First-principles data

tetragonal NbPd3(101) with a rhombohedral Bi(0001) overlayer was studied in r²SCAN+rVV10, where its work of separation equals 2.24 J/m², its shortest distance across equals 2.81 Å and its contact potential equals -0.689 eV.
Pm-3m HfIr3(110) on Ia-3 La2O3(110) was studied in r²SCAN+rVV10 (remark: this method failed a lab check: work of separation), where its work of separation equals 2.24 J/m².
the B2 YAg(110)/cubic HfPdSn(110) contact was studied in r²SCAN+rVV10 with HSE06 band edges (remark: this method failed a lab check: a barrier's change between two metals on one substrate), where its electron barrier equals 0.273 eV and its hole barrier equals 0.307 eV.
cobalt aluminum silicide (Co4Al5Si) in C2/m was studied in r2SCAN meta-GGA, where its calculated band gap equals 0.0 eV.
Within r²SCAN with HSE06 band edges, AlGaSb2(110) covered by In (remark: this method failed a lab check: a barrier's change between two contacts on one III–V crystal; this method failed a lab check: a barrier's change between two nitrides or other such compounds on Si or Ge) is found to have an electron barrier of 0.624 eV and a hole barrier of 0.224 eV.
amorphous SiO2/HfO2 with an oxide layer of 75% La and 25% Ga was studied in r2SCAN meta-GGA (remark: a learned potential made the glass), where its threshold shift equals -0.557 V, its added thickness equals 2.72 Å and its energy per cation from its crystalline oxide equals -0.411 eV.
hexagonal Si3N4(0001) with a hexagonal Ti5Si3(0001) overlayer was studied in r²SCAN+rVV10 (remark: this method failed a lab check: work of separation), where its work of separation equals 3.84 J/m².
AlSiP in R3m was studied in r2SCAN meta-GGA, where its volume equals 21 Å³/atom.
Pa-3 PdAs2(100) on I-42m Ag2ZnSnS4(110), fit 2 was studied in r²SCAN+rVV10 (remark: this method failed a lab check: work of separation), where its work of separation equals 0.584 J/m².
Pnma Ir2Si(100) on I4/mmm Ba2PbO4(112) was studied in r²SCAN+rVV10 (remark: this method failed a lab check: work of separation), where its work of separation equals 2.48 J/m².
rhombohedral RbHoS2(0001) with a tetragonal YPO4(100) overlayer was studied in r²SCAN+rVV10, where its work of separation equals 0.184 J/m², its shortest distance across equals 3.00 Å and its interface dipole equals 0.434 eV.
a Sb(0001) coating on orthorhombic perovskite-type CaTiO3(001) was studied in r²SCAN+rVV10, where its spacing equals 2.74 Å.
tetragonal CuGaSe2(101) with a zinc-blende AlSb(110) overlayer was studied in r²SCAN+rVV10, where its work of separation equals 0.751 J/m², its shortest distance across equals 2.42 Å and its interface dipole equals -0.119 eV.
Within r²SCAN+rVV10 with HSE06 band edges, a film of cubic RbBr(100) on hexagonal CdS(10-10), lattice match 2 is found to have a valence offset (film less substrate) of -0.895 eV and a conduction offset (film less substrate) of 2.27 eV.
scandium telluride (ScTe3) in P21/m was studied in r²SCAN+rVV10, where its magnetic moment equals 0.0 μB/atom.
c-BN(110) with a fluorite-type PrH2(110) overlayer was studied in r²SCAN+rVV10 (remark: this method failed a lab check: work of separation), where its work of separation equals 0.952 J/m².
Within r²SCAN+rVV10 with HSE06 band edges, the fcc Pt(111)/hexagonal WS2(0001) contact (remark: this method failed a lab check: a barrier's change between two metals on one substrate) is found to have an electron barrier of 0.945 eV and a hole barrier of 0.559 eV.
Within HSE06 hybrid DFT, barium copper oxide (BaCu2O2) in I41/amd is found to have a calculated least direct gap of 2.58 eV and a calculated band gap with spin-orbit coupling of 2.55 eV.
Within r²SCAN+rVV10, fcc Au(111) with a rhombohedral Y2C(0001) overlayer is found to have a work of separation of 3.48 J/m², a shortest distance across of 2.85 Å and a contact potential of -1.10 eV.
Fm-3m LaSb(100) on P63/mmc Nb2GaC(0001), fit 3 was studied in r²SCAN+rVV10, where its work of separation equals 2.35 J/m², its shortest distance across equals 2.73 Å and its contact potential equals -0.929 eV.
Within r²SCAN+rVV10, olivine-type Ca2GeO4(010) with a cubic AlP(110) overlayer is found to have a work of separation of 1.71 J/m², a shortest distance across of 1.81 Å and an interface dipole of 2.51 eV.
InAs(001) covered by Ti2AlC was studied in r²SCAN with HSE06 band edges (remark: this method failed a lab check: a barrier's change between two contacts on one III–V crystal; this method failed a lab check: a barrier's change between two nitrides or other such compounds on Si or Ge), where its electron barrier equals -0.626 eV and its hole barrier equals 0.875 eV.
rhombohedral ZnTiO3(0001) with a cubic FeNi3(111) overlayer was studied in r²SCAN+rVV10 (remark: this method failed a lab check: work of separation), where its work of separation equals 1.30 J/m².
cubic HoTl(110) with a C15 MgCu2(100) overlayer was studied in r²SCAN+rVV10, where its work of separation equals 2.20 J/m², its shortest distance across equals 2.62 Å and its contact potential equals 0.574 eV.
Im-3m Li(100) on Cmcm Al2TiO5(011) was studied in r²SCAN+rVV10 (remark: this method failed a lab check: work of separation), where its work of separation equals 1.05 J/m².
Within r²SCAN with HSE06 band edges, Mg3Hf on amorphous SiO2 (remark: a learned potential made the glass; doubtful) is found to have a hole barrier of 6.01 eV.
the K-Ba-Hg compound KBaHg6 in Amm2 was studied in r2SCAN meta-GGA, where its bulk modulus equals 21 GPa.
Within r²SCAN with HSE06 band edges, InGaP2(001) covered by Be (remark: this method failed a lab check: a barrier's change between two contacts on one III–V crystal; this method failed a lab check: a barrier's change between two nitrides or other such compounds on Si or Ge) is found to have an electron barrier of 0.588 eV and a hole barrier of 1.15 eV.
P4/mmm PdHg(101) on Fm-3m Cu(100), fit 2 was studied in r²SCAN+rVV10, where its work of separation equals 2.77 J/m², its shortest distance across equals 2.57 Å and its contact potential equals 0.118 eV.
Within r²SCAN+rVV10 with HSE06 band edges, I4/mcm SrS2(001) on Cc Cu2SiS3(010) is found to have a valence offset (film less substrate) of 0.616 eV and a conduction offset (film less substrate) of 0.486 eV.
Within r²SCAN+rVV10, rhombohedral NdAlO3(11-20) with a tetragonal NbAs(103) overlayer is found to have a shortest distance across of 2.07 Å and an interface dipole of 0.693 eV.
Within HSE06 with r²SCAN's spin-orbit shift, the MoSTe/Mo0.75W0.25Te2 vdW heterojunction is found to have a calculated lower sheet's gap of 1.33 eV and a calculated upper sheet's gap of 1.49 eV.